orthorhombic AlGaN₂(110) [wurtzite (10-10)] on rhombohedral RbNdO₂(0001) was studied in r²SCAN+rVV10, where its work of separation equals 0.261 J m-2, its shortest nearest-neighbour distance across the interface equals 3.23 Å and its interface dipole equals 1.36 eV. rock-salt NbN(100) on tetragonal CuAl₂(101) was studied in r²SCAN+rVV10, where its work of separation equals 1.70 J m-2, its shortest nearest-neighbour distance across the interface equals 1.92 Å and its contact potential difference Φ(film) − Φ(substrate) equals -1.46 eV. Within r²SCAN+rVV10, cubic RbF(100) on tetragonal Cu₂CdGeSe₄(001) is found to have a work of separation of 0.369 J m-2, a shortest nearest-neighbour distance across the interface of 2.11 Å and an interface dipole of -1.89 eV. cubic KCl(100) on stannite-type Cu₂CdSnTe₄(001) was studied in r²SCAN+rVV10, where its work of separation equals 0.268 J m-2, its shortest nearest-neighbour distance across the interface equals 2.41 Å and its interface dipole equals -1.01 eV. Within r²SCAN+rVV10, orthorhombic CuSe₂(101) on cubic NaCl(100) (remark: this method failed a lab check: work of separation) is found to have a work of separation of 0.220 J m-2. Within r²SCAN+rVV10, body-centered cubic W(110) on delafossite PtCoO₂(01-12) is found to have a work of separation of 3.94 J m-2, a shortest nearest-neighbour distance across the interface of 2.00 Å and a contact potential difference Φ(film) − Φ(substrate) of 0.0345 eV. Within r²SCAN+rVV10, cubic LaAlO₃(110) on monoclinic BiO₂(100) is found to have a work of separation of 0.765 J m-2, a shortest nearest-neighbour distance across the interface of 2.33 Å and an interface dipole of 1.54 eV. Within r²SCAN+rVV10, cubic ZnSe(110) on tetragonal ZnF₂(110), coincidence cell 2 is found to have a work of separation of 0.329 J m-2, a shortest nearest-neighbour distance across the interface of 2.10 Å and an interface dipole of -0.471 eV. tetragonal GeO₂(110) on monoclinic Ga₄GeO₈(001) was studied in r²SCAN+rVV10, where its work of separation equals 2.38 J m-2, its shortest nearest-neighbour distance across the interface equals 1.88 Å and its interface dipole equals 0.496 eV. the interface between Pt(111) and CaWO₄(001) (scheelite type) was studied in r²SCAN+rVV10 (remark: this method failed a lab check: a work of adhesion's change between two substrates), where its work of separation equals 0.640 J m-2, its adhesion work (no more than twice the surface energy of the metal) equals 0.635 J m-2 and its equilibrium wetting angle θ_eq equals 134 deg. Within r²SCAN+rVV10, Im-3m Mo(110) on Fm-3m CaO(100), fit 2 (remark: this method failed a lab check: work of separation) is found to have a work of separation of 1.02 J m-2. B1 KF(100) on cubic BaSnO₃(100) was studied in r²SCAN+rVV10, where its work of separation equals 0.828 J m-2, its shortest nearest-neighbour distance across the interface equals 2.12 Å and its interface dipole equals -2.70 eV.